Computed values

Compound	System	Functional	Remark	Quadrupole coupling eQVzz/h of ⁵⁵Mn [MHz]
3C-SiC	Mn incorporated on the Si sublattice (Mn_{Si}), 3C polytype, charge -2, spin 5/2, about Td symmetry, nucleus: Mn with 4 C at 2.06 Å, part of the defect and with the most spin	PBEsol on HSE06 geometries	not checked against measurements	0.00